Simulation summary

crystal & space group & theory & valence spin splitting [meV] & conduction spin splitting [meV] \\
\hline
PaCs2OCl5 & I4mm, #107 & r²SCAN + SOC & 75 & 9 \\